Calculations on Sr2SeI2 in Pnma with hybrid DFT (HSE06) yield a calculated Eg^dir of 3.13 eV. With HSEsol, we obtain for the cesium gallium hydride Cs2GaH3 in P-3m1, no. 164 a calculated Eg^dir of 1.46 eV, a mass density of 3.67 g/cm^3 and a ΔE vs. competing phases of 36 meV/atom. With hybrid DFT (HSE06), we obtain for the cesium copper thorium selenide CsCuThSe3 in Cmcm, no. 63 a calculated Eg^dir of 2.60 eV. With hybrid DFT (HSE06), we obtain for HgInAlTe4 in I-4 a calculated Eg^dir of 1.76 eV, a mass density of 5.90 g/cm^3 and a ΔE vs. competing phases of -2 meV/atom. Calculations on Tl2Si2Te5 in C2/c with hybrid DFT (HSE06) yield a calculated Eg^dir of 1.33 eV. Calculations on barium azide (Ba(N3)2) in P21/m, no. 11 with hybrid DFT (HSE06) yield a calculated Eg^dir of 5.09 eV. Calculations on lanthanum sulfide iodide (LaSI) in P21/c, no. 14 with hybrid DFT (HSE06) yield a calculated Eg^dir of 3.22 eV. With DFT (r2SCAN), we obtain for the silver iron oxide AgFe3O6 in R3, no. 146 a calculated Eg^dir of 0.36 eV. Calculations on BiCoF6 in P-1 with hybrid DFT (HSE06) yield a calculated Eg^dir of 3.39 eV and a mass density of 4.71 g/cm^3. With DFT (r2SCAN), we obtain for SrVH2O in I4/mcm, no. 140 a calculated Eg^dir of 1.69 eV. With hybrid DFT (HSE06), we obtain for the radium strontium uranium oxide Ra4SrUO8 in P-1, no. 2 a calculated Eg^dir of 3.54 eV. With DFT (r2SCAN), we obtain for La2OF4 in Cc, no. 9 a calculated Eg^dir of 5.38 eV. With DFT (r2SCAN), we obtain for the silver cobalt fluoride AgCoF5 in C2/c, no. 15 a calculated Eg^dir of 0.75 eV. With hybrid DFT (HSE06), we obtain for the lithium cerium phosphide Li2CeP2 in P-3m1, no. 164 a calculated Eg^dir of 1.79 eV. Calculations on LiMnVO4F in P-1, no. 2 with r2SCAN+U yield a calculated Eg^dir of 1.46 eV. With hybrid DFT (HSE06), we obtain for InS in R-3m a calculated Eg^dir of 1.38 eV. Measurements on InS (β, orthorhombic) find a smallest direct gap of 2.58 eV.